{"formula": "AlNb3C2", "sg": "P63/mmc, #194", "xc": "DFT-r2SCAN", "E_form [eV atom⁻¹]": -0.64}